crystal; space group; system; theory; remark; effective mass of electrons [m_0]
CdPbSSe; P3m1, #156; +0.5% uniaxial strain along [11-20]; SCAN; doubtful; 0.28